Calculated properties

DFT (LDA) predicts that PbPd3Se4 [Pmmm] has a mean atomic volume of 23.4 Å³ per atom.
DFT-PBE predicts that cubic Mg₂Sn (at 0.5 GPa) has a density of states within about 0.2 eV of the Fermi energy of 0.077 states/eV per atom.